DFT results

Task: estimate the RPBE ΔSCF on r2SCAN+rVV10 geometries result for a Ni atom (in C5H5Ni; bonded to 5 C, and to N of the surface) of reacted NiCp2 (split into C5H5Ni (on N) and C5H5 (on Ti)) on bare TiN(100) surface (θ = 0.86 nm⁻²) (remark: not checked against measurements; other products may be lower; less sure for a transition metal in a compound).
Answer: core-level Ni 2p3/2 binding-energy shift (relative to Ni bonded to 4 C in gaseous Ni(CO)4, after adding the adsorbate-free surface's work function) -6.30 eV

Task: estimate the PBEsol ΔSCF on r2SCAN+rVV10 geometries result for a surface Ni atom (bonded to 6 Si, and to Ru of the adsorbate; 1.3 Å below the adsorbate-free surface's top heavy atom) beside intact adsorbed Ru(EtCp)2 on pristine NiSi(010) in the Pnma setting with b as the smallest lattice parameter (θ = 0.44 nm⁻²) (remark: its lab check passed, but had no case like this; the thin slab distorts; the surface is metastable, as it has a lower form; partly dissociated, with a bond stretched by over 18%).
Answer: core-level Ni 2p3/2 binding-energy shift (relative to the substrate's own line) -0.33 eV